Computed values

gaseous Ru(acac)2(cod), name: bis(acetylacetonato)(1,5-cyclooctadiene)ruthenium | binary-encounter-Bethe (BEB) theory on Hartree-Fock orbitals with an ωB97M-V threshold (remark: not checked against measurements) | peak electron-impact total ionization cross section (TICS): 52.6 Å² | electron impact energy at maximum σ_ion: 80 eV
p(2×2)-O on Ru(0001) at a quarter monolayer in hcp hollows, band of the antisymmetric C-H stretch of CH3 bonded to Al (2 modes per cell) at the reacting site after the step AlMe3 → AlMe2* + Me*, simulation cell of 1.0 nm² | r2SCAN+rVV10 (remark: not checked against measurements; the product may have lower forms) | IR band intensity per simulation cell (electric field along the surface normal): 2.9 km/mol